First-principles data

crystal & symmetry & case & theory & remark & result & experiment \\
\hline
HP3-SiS₂ & - & - & DFT-HSE06 & - & theoretical band gap 4.28 eV & - \\
orthorhombic K₂CdSiTe₄ & Fmm2, No. 42 & +2.25% biaxial strain in the (010) plane & DFT-PBEsol & - & hole mass (harmonic mean over directions) 0.596 m_e; energy relative to the unstrained cell 4.271 meV/atom; mean in-plane stress, positive in tension 0.925 GPa & - \\
orthorhombic Y₄SiPTeSe & Imma, No. 74 & C2/m order with 50% unlike pairs & DFT-r2SCAN & - & volume 25.5 Å³/atom & - \\
monoclinic Al₂SeS & Cm, No. 8 & - & PET-OMat-S+D3(BJ) (machine-learned potential) & - & shear modulus (Hill average) 14.68 GPa; Young's modulus (Hill average) 36.11 GPa; Poisson's ratio (Hill average) 0.230 & - \\
ZrVNi2Ge4 & P4mm & - & DFT-PBEsol & - & formation energy -0.46 eV/atom & - \\
hexagonal BN & - & -4.5% biaxial strain in the (0001) plane & r2SCAN+rVV10 & doubtful & hole mass (harmonic mean over directions) 0.949 m_e & - \\
orthorhombic BaRu₂Ga₅ & Immm, No. 71 & +1% biaxial strain in the (001) plane, other dimensions held & DFT-PBEsol & - & density of states within about 0.2 eV of the Fermi level 0.644 states/eV per atom; energy relative to the unstrained cell 1.642 meV/atom; mean in-plane stress, positive in tension 1.457 GPa & - \\
trigonal Bi₂CN₂O₂ & P-3m1, No. 164 & - & DFT (LDA) & - & electron effective mass 0.65 m_e & - \\
cubic Rb₂UBr₆ & Fm-3m, No. 225 & +1.5% biaxial strain in the (001) plane & DFT-PBEsol & - & volume 36.0 Å³/atom & - \\
tetragonal RbSnTe₂ & I4/mcm, No. 140 & - & LAK & - & density of states within about 0.2 eV of the Fermi level 0.308 states/eV per atom & - \\
tetragonal Gd₂MoO₂ & I4/mmm, No. 139 & - & DFT-PBEsol & - & volume 19.0 Å³/atom & - \\
rhombohedral SrPtBr₆ & R-3, No. 148 & - & DFT-HSE06 & - & bulk modulus 20 GPa & - \\
tetragonal Pt₆SiSb & P4/mmm, No. 123 & - & DFT-r2SCAN & - & formation energy -0.20 eV/atom & - \\
cubic Sr₂ZrRuO₆ & Fm-3m, No. 225 & - & DFT-r2SCAN & - & volume 13.1 Å³/atom & - \\
monoclinic KBe₂F₅ & C2, No. 5 & +1% uniaxial strain along [001] & DFT-PBEsol & - & energy relative to the unstrained cell -0.028 meV/atom; uniaxial stress, positive in tension 0.197 GPa & - \\
C22H12S2 & P21 & - & r2SCAN+D3(BJ) & - & electron effective mass 2.03 m_e & - \\
tetragonal BaSrCa₂Bi₂O & I4mm, No. 107 & - & DD-RSH-CAM & - & theoretical smallest direct gap 1.061 eV & - \\
orthorhombic Zn₇Cu & Fmmm, No. 69 & -3% biaxial strain in the (010) plane & DFT-PBEsol & - & mean in-plane stress, positive in tension -5.160 GPa & - \\
monoclinic Pb₂HgSnTe₄ & P2/m, No. 10 & - & DFT-r2SCAN & - & theoretical band gap 0.00 eV & - \\
triclinic PdO₂F₂ & P-1, No. 2 & +1.6% biaxial strain in the (100) plane & r2SCAN+D3(BJ) & - & volume 12.5 Å³/atom & - \\
TiB3 & R-3m & - & DFT-PBEsol & - & volume 8.4 Å³/atom & - \\
Fe7Au9 & I4/mmm & - & DFT-r2SCAN & not the ground state & density 14.35 g/cm³; mean distance to the nearest neighbour 2.713 Å; lattice constant a 9.551 Å; lattice constant c 5.487 Å; mean distance from the Au site to its 12 nearest neighbours 2.848 Å & - \\
orthorhombic Zr₂Co₂Li & Immm, No. 71 & - & DFT-PBEsol & - & volume 15.1 Å³/atom & - \\
rhombohedral Hf₂PtNiSi₂ & R3m, No. 160 & - & DFT-PBEsol & - & shear modulus (Hill average) 78.20 GPa; Young's modulus (Hill average) 203.3 GPa; elastic constant C11 273.5 GPa; elastic constant C12 121.4 GPa; elastic constant C13 111.4 GPa; elastic constant C33 290.0 GPa & - \\
Mg2In2O5 & P63/mmc & - & TASK & - & electron effective mass 0.34 m_e & - \\
Rb2CuTlF6 & Fm-3m & - & MN15-L & - & density of states within about 0.2 eV of the Fermi level 0.321 states/eV per atom; spin polarisation near the Fermi level -72.93 %; largest spin moment on one atom 0.471 μB & - \\
Cd3Hg2ZnTe6 & P3m1 & +1.6% biaxial strain in the (0001) plane & DFT-PBEsol & - & volume 33.7 Å³/atom & - \\
LiNbO3-type MgTiO3 & R3c & -1% biaxial strain in the (0001) plane & AM05 & - & theoretical band gap 3.49 eV & unstrained MgTiO3 (geikielite, R-3): band gap = 3.7 eV \\
orthorhombic Ba₂Sr₂Se₃Te & Pmmm, No. 47 & +2% biaxial strain in the (001) plane & DFT-PBEsol & - & volume 35.4 Å³/atom & - \\
Nb3Se & Pm-3n & on the lattice of Nb3Te & DFT-r2SCAN & - & density of states within about 0.2 eV of the Fermi level 0.555 states/eV per atom & - \\
C20H14N2O8 & P-1 & at 2 GPa & DD-RSH-CAM & - & theoretical smallest direct gap 4.029 eV & - \\
rhombohedral Sc₂SeTe₂ & R-3m, No. 166 & - & DFT (LDA) & - & volume 25.0 Å³/atom & - \\